Simulation summary

The (100) surface of BaFe2(P2O7)2 (P-1) (ending in O over half a plane of Ba and P, from the bulk band edges) was studied in r2SCAN+U, where its valence band maximum below the vacuum level equals 8.0 eV.